DFT results

r2SCAN+rVV10 gives triclinic AlGa2SbTe6 (P1, No. 1) (no spin) an enthalpy of formation of -0.33 eV atom⁻¹.